Formula & Symmetry & System & Theory & Remark & Result \\
\hline
PdPtSe$_2$S$_2$ & - & 2D slab, +2.25% uniaxial strain along the shortest lattice vector & DFT (PBEsol) & - & EA 4.27 eV \\
Li$_2$SrMgP$_2$O$_8$ & P$\bar{3}$, #147 & - & revPBE+D3(BJ) & - & effective mass of electrons 0.49 mₑ \\
WAsI & P-6m2 & at 1 GPa & PBE+D3(BJ) & - & volume 20.4 Å³ per atom \\
InScAl$_2$N$_4$ & P$\bar{4}$2m, #111 & - & PET-OMat-S (machine-learned potential) & - & volume 12.8 Å³ per atom \\
TlLiOS & P4/nmm, #129 & - & DFT-LDA & doubtful: the cell is unstable against strain in DFT & elastic stiffness coefficient c$_{11}$ 124.9 GPa; elastic stiffness coefficient c$_{12}$ 52.86 GPa; elastic stiffness coefficient c$_{13}$ 41.08 GPa; elastic stiffness coefficient c$_{33}$ 80.41 GPa; elastic stiffness coefficient c$_{44}$ -127.5 GPa \\
potassium metaphosphate & R3m, #160 & pressurized to 2 GPa & MACE-MPA-0 (machine-learned potential) & - & isotropic shear modulus μ (Hill approximation) 7.43 GPa; aggregate Young's modulus Y (VRH) 19.68 GPa; elastic stiffness coefficient c$_{11}$ 50.28 GPa; elastic stiffness coefficient c$_{12}$ 16.45 GPa; elastic stiffness coefficient c$_{13}$ 8.59 GPa; elastic stiffness coefficient c$_{33}$ 20.06 GPa \\
PtPd2NiSi4 & Pm & - & PET-OMat-S (machine-learned potential) & - & bulk modulus B 153 GPa \\
Mg$_3$ZnSe$_4$ & Pm$\bar{3}$m, #221 & - & DFT-LDA & - & computed bandgap energy 0.00 eV \\